DFT results

4H-SiC, B atom occupying a Si lattice site complexed with a F interstitial defect (B_Si–F_i)
functional: DFT-HSE06
remark: B_Si–F_i can rearrange into a lower defect
binding energy (energy released on pairing) for (B_Si-F_i)[0] from B_Si[-] + F_i[+]: 1.95 eV
binding energy (energy released on pairing) for (B_Si-F_i)[2-] from B_Si[-] + F_i[-]: -0.59 eV